When Cd3Be3SSe5 in Cm is calculated with MACE-MPA-0 (machine-learned potential), the volume is 22.6 Å3/atom.